Calculated properties

We ran r2SCAN meta-GGA on TlEuOs2O8 (C2/c) and found that its absolute local spin moment on Eu including SOC is 6.20 Bohr magnetons and its absolute local spin moment on Os including SOC is 0.44 Bohr magnetons.
We ran r2SCAN meta-GGA on SrScOsO6 (P312) and found that its absolute local spin moment on Os including SOC is 0.39 Bohr magnetons and its total spin magnetization with SOC is 0.92 μB per formula unit.
We ran r²SCAN+U+rVV10 on CsTlMn2Cl6 (C2/c) and found that its absolute local spin moment on Mn including SOC is 4.30 Bohr magnetons.
We ran r2SCAN meta-GGA on TaMnCoRu (F-43m) and found that its absolute local spin moment on Ta including SOC is 0.16 Bohr magnetons, its absolute local spin moment on Mn including SOC is 3.71 Bohr magnetons, its absolute local spin moment on Co including SOC is 1.34 Bohr magnetons, its absolute local spin moment on Ru including SOC is 0.36 Bohr magnetons and its total spin magnetization with SOC is 4.99 μB per formula unit.
We ran r²SCAN+U on AcCrTeO6 (P312) and found that its absolute local spin moment on Cr including SOC is 2.43 Bohr magnetons.
We ran r²SCAN+rVV10 on Ac6CrSi2S14 (P1) and found that its absolute local spin moment on Cr including SOC is 3.42 Bohr magnetons.
When NiPt6Cu (P4/mmm) is calculated with r2SCAN meta-GGA, the absolute local spin moment on Ni including SOC is 1.03 Bohr magnetons.
When Eu6TaO12 (R-3) is calculated with r2SCAN meta-GGA, the absolute local spin moment on Eu including SOC is 5.85 Bohr magnetons and the total spin magnetization with SOC is 34.87 μB per formula unit.
When WCr2Al (Fm-3m) is calculated with r2SCAN meta-GGA, the absolute local spin moment on W including SOC is 0.70 Bohr magnetons, the absolute local spin moment on Cr including SOC is 1.87 Bohr magnetons and the total spin magnetization with SOC is 3.01 μB per formula unit.
We ran r2SCAN meta-GGA on MoCr2Pt9 (P4/mmm) and found that its absolute local spin moment on Mo including SOC is 0.76 Bohr magnetons, its absolute local spin moment on Cr including SOC is 3.23 Bohr magnetons and its total spin magnetization with SOC is 7.46 μB per formula unit.
When TlHg2TcCl8 (P-1) is calculated with r²SCAN+rVV10, the absolute local spin moment on Tc including SOC is 1.44 Bohr magnetons.
We ran r²SCAN+U on BiFeO4 (I4_1md) and found that its absolute local spin moment on Fe including SOC is 3.99 Bohr magnetons.
When Mn2Ni5Pt (Pbam) is calculated with r2SCAN meta-GGA, the absolute local spin moment on Mn including SOC is 3.62 Bohr magnetons, the absolute local spin moment on Ni including SOC is 0.78 Bohr magnetons, the absolute local spin moment on Pt including SOC is 0.26 Bohr magnetons and the total spin magnetization with SOC is 11.06 μB per formula unit.
We ran r2SCAN meta-GGA on Ra6NpO8 (Fm-3m) and found that its absolute local spin moment on Np including SOC is 1.90 Bohr magnetons and its total spin magnetization with SOC is 2.67 μB per formula unit.
When MnUTe3 (Cmcm) is calculated with r²SCAN+rVV10, the absolute local spin moment on Mn including SOC is 4.28 Bohr magnetons, the absolute local spin moment on U including SOC is 2.37 Bohr magnetons and the total spin magnetization with SOC is 6.93 μB per formula unit.
We ran r2SCAN meta-GGA on NiPd2Pt2 (R-3m) and found that its absolute local spin moment on Ni including SOC is 1.13 Bohr magnetons, its absolute local spin moment on Pd including SOC is 0.33 Bohr magnetons, its absolute local spin moment on Pt including SOC is 0.27 Bohr magnetons and its total spin magnetization with SOC is 2.23 μB per formula unit.
When TiAu4 (I4/m) is calculated with r2SCAN meta-GGA, the absolute local spin moment on Ti including SOC is 0.53 Bohr magnetons.
When Ca6Fe2Sn7 (C2/m) is calculated with r2SCAN meta-GGA, the absolute local spin moment on Fe including SOC is 2.88 Bohr magnetons.
We ran r²SCAN+rVV10 on RbCaPuCl6 (P-31c) and found that its absolute local spin moment on Pu including SOC is 4.55 Bohr magnetons and its total spin magnetization with SOC is 4.86 μB per formula unit.
We ran r²SCAN+rVV10 on K2CeSnSe4 (P2/m) and found that its absolute local spin moment on Ce including SOC is 0.00 Bohr magnetons.
We ran r²SCAN+U+rVV10 on NaTlFeCl5 (C2/c) and found that its absolute local spin moment on Fe including SOC is 3.90 Bohr magnetons.
When Na5AmTaP4 (Cc) is calculated with r2SCAN meta-GGA, the absolute local spin moment on Am including SOC is 6.16 Bohr magnetons and the total spin magnetization with SOC is 6.85 μB per formula unit.
When HfFePt2 (I4/mmm) is calculated with r2SCAN meta-GGA, the absolute local spin moment on Hf including SOC is 0.16 Bohr magnetons, the absolute local spin moment on Fe including SOC is 2.98 Bohr magnetons and the total spin magnetization with SOC is 2.83 μB per formula unit.
When HfMn2 (R-3m) is calculated with r2SCAN meta-GGA, the absolute local spin moment on Hf including SOC is 0.43 Bohr magnetons, the absolute local spin moment on Mn including SOC is 2.84 Bohr magnetons and the total spin magnetization with SOC is 2.16 μB per formula unit.